Simulation summary

rSCAN run on NbW2S5Se, atomically thin sheet (remark: doubtful) finished: vacuum work function = 5.84 eV